First-principles data

Task: estimate the PBEsol ΔSCF on r²SCAN+rVV10 geometries result for a surface Zr atom (bonded to 6 O, and to O of the adsorbate; 1.3 Å below the adsorbate-free surface's top heavy atom) beside the adsorbed product of the step O-Hf(NMe2)3* + H2O → O-Hf(NMe2)2(OH)* + HNMe2 (earlier: Hf(NMe2)4 binds at O-H and loses NMe2 as HNMe2) on hydroxylated m-ZrO2(-111) at a bridging OH coverage of 4.5 nm⁻² (coverage 0.75 per nm²) (remark: its lab check passed, but had no case like this; the product may have lower forms; less sure, as electrons probably drifted into a level that the hole pulls down; less sure for a transition metal in a compound).
Answer: Zr 3d5/2 binding energy shift relative to the substrate peak 0.27 eV

Q: What does HSE06 ΔSCF on r²SCAN+rVV10 geometries give for a Zr atom (in Cl2Zr; bonded to 2 Cl, and to 3 N of the surface) of reacted ZrCl4 (split into Cl2Zr (on N and Si) and 2 × Cl (on Si)) on bare β-Si3N4 (10-10) surface (coverage 0.76 per nm²) (remark: not checked against measurements; other products may be lower; less sure, as electrons probably drifted into a level that the hole pulls down; less sure for a transition metal in a compound)?
A: The shift in Zr 3d5/2 core ionisation energy relative to zirconium attached to 4 Cl in ZrCl4 gas is -1.56 eV.